Computed values

Within r2SCANh, Zn2AlNbN4 [I-4] is found to have a calculated minimum vertical gap between the valence and conduction bands of 4.19 eV and a density of 5.34 g/cc.

Within DFT-HSE06, BaZn₃V₂O₈(OH)₂ [R3̄m] is found to have a calculated minimum vertical gap between the valence and conduction bands of 4.84 eV.

LiSbS2 [C2/c] was studied in rev-vdW-DF2, where its magnetization M equals 0.00 μB per atom.

Within DFT-r2SCAN, ordered BaZr₀.₂₅Ti₀.₇₅O₃ [P4mm] is found to have a density of 6.00 g/cc, an energy relative to competing phases of 5 meV/atom and a cohesive energy of the solid of 6.55 eV per atom.

Within r2SCAN+rVV10, PdNb2S6 [C2/m] is found to have an enthalpy of formation of -0.97 eV per atom.

Within a study of an altermagnet's splitting in HSE06 (with r2SCAN's k-mesh correction), SrReOF₄ [C2/c] is found to have an average altermagnetic spin splitting (HSE06) of 0.006 eV.

PtSnSb2 [Immm] was studied in DFT-PBE, where its enthalpy of formation equals -0.31 eV per atom.

intermetallic BaCaCu [P2₁/m] was studied in DFT-r2SCAN, where its density equals 3.52 g/cc, its cohesive energy of the solid equals 2.70 eV per atom and its density of states at the Fermi level equals 0.95 per eV per atom.

Within DFT-HSE06, TlBaLuF₆ (thallium barium lutetium fluoride) [P6̄] is found to have a calculated E_gap of 4.64 eV.

cesium zinc borate fluoride [R32] was studied in r2SCAN+rVV10, where its mean atomic volume equals 16.4 Å³ per atom.

intermetallic Tm₂Ir₃Al [R3̄m] was studied in DFT-r2SCAN (remark: 4f moments left out), where its magnetization M equals 0.00 μB per atom.

Within r2SCAN+rVV10, GeAs₂Te [R3m] is found to have a calculated E_gap of 0.00 eV.

MgAl2P2 [P63/mmc] was studied in DFT-r2SCAN, where its enthalpy of formation equals -0.57 eV per atom.

ordered Cs₂SbBr₁.₅Cl₄.₅ [Cmm2] was studied in HSEsol, where its enthalpy of formation equals -1.43 eV per atom.

B20-type rhodium germanide was studied in DFT-PBE, where its magnetization M equals 0.00 μB per atom.

Mg₄VO₅ (magnesium vanadium oxide) [R3̄m] was studied in DFT-r2SCAN, where its enthalpy of formation equals -2.82 eV per atom.

Ni₅Be₃BiTe (nickel beryllium bismuth telluride) [P4/nmm] was studied in r2SCAN+rVV10, where its mean atomic volume equals 13.5 Å³ per atom.

Within r2SCAN+rVV10, Ce₄BiO₄Cl [Cmmm] is found to have a mean atomic volume of 20.8 Å³ per atom.

Mn₃CP [Cmcm] was studied in DFT-r2SCAN, where its magnetization M equals 0.00 μB per atom.

SiB6 [R-3m] was studied in DFT-PBE, where its enthalpy of formation equals 0.06 eV per atom. Experimentally, SiB6 (phase not stated) has a formation enthalpy of -122 kJ/mol.

Mg(BH4)2 [P-3m1] was studied in vdW-DF-cx, where its mean atomic volume equals 9.6 Å³ per atom.

Within DFT-r2SCAN, BaPt₄Ge₄ (barium platinum germanide) [P4₂/nmc] (nonmagnetic calculation) is found to have a mean atomic volume of 19.3 Å³ per atom.

Within HSE06+D3, AlSeBr [Pnma] is found to have an enthalpy of formation of -1.09 eV per atom.

Ac₂CoMnO₆ (actinium cobalt manganese oxide) [C2/m] (element: Co) was studied in PBEsol+U+V (U and V by linear response), where its PBEsol+U+V band gap equals 1.16 eV.

Within r2SCAN+rVV10, antimony(III) sulfide [P2₁/m] is found to have a density of 4.31 g/cc and a cohesive energy of the solid of 3.25 eV per atom. When Sb2S3 (Pnma) is measured, the cohesive energy is 3.12 eV per atom (heats of formation). When Sb2S3 (black, Pnma) is measured, the density is 4.64 g/cm³ (298 K).

Rb₂CuScF₆ (rubidium copper scandium fluoride) [Fm3̄m] was studied in r2SCAN+rVV10, where its magnetization M equals 0.00 μB per atom.

Within DFT-r2SCAN, LaTc3Si2 [P6/mmm] is found to have a calculated E_gap of 0.00 eV.

Within r2SCAN+rVV10, SrSbO₂Cl [Cmmm] is found to have a mean atomic volume of 19.3 Å³ per atom.

CsCrAs (cesium chromium arsenide) [P4/nmm] was studied in DFT-r2SCAN, where its mean atomic volume equals 39.2 Å³ per atom.

Rb₂LiAlF₆ (rubidium lithium aluminum fluoride) [P3̄m1] was studied in DFT-r2SCAN, where its mean atomic volume equals 14.6 Å³ per atom.

Within DFT-r2SCAN, FeVN₂ (iron vanadium nitride) [P6₃/mmc] is found to have a mean atomic volume of 8.9 Å³ per atom.

Within r2SCAN+U, BeCoSiO₄ [I4̄] is found to have an enthalpy of formation of -2.55 eV per atom.